* CoSnF7 in Pnna: r2SCAN+U+rVV10 formation energy -2.4 eV/atom
* Cu4MgO3 in P-4m2: r2SCAN magnetic moment 0.0 μB/atom
* LaVMn2 in P4/nmm: r2SCAN magnetic moment 0.1 μB/atom
* Co4AsO7 in F-43m: r2SCAN+U volume 12 Å³/atom
* Y2ZnNiSe5 in P1: r2SCAN+rVV10 volume 25 Å³/atom
* Ba4CaGe in P4/nmm: r2SCAN (remark: the magnetic order is undecided) largest atomic moment 0.07 μB, magnetisation 0.01 T
* Mg3Sc2Te6 in Cm: r2SCAN+rVV10 volume 31 Å³/atom
* CuFeHf2O6 in R3: r2SCAN+U volume 12 Å³/atom
* Cr3Mo2O12 in Cm, start: r²SCAN+U: DFT (r2SCAN+U) band gap of the r2SCAN+U run from which G0W0 starts 0.19 eV
* alpha-SbO2(001) slab: r2SCAN surface energy 0.5 J/m2
* ZnScNb2N5 in Cm: r2SCAN computed band gap 1.6 eV
* Sc2GaVN2 in P63/mmc: r2SCAN magnetic moment 0.0 μB/atom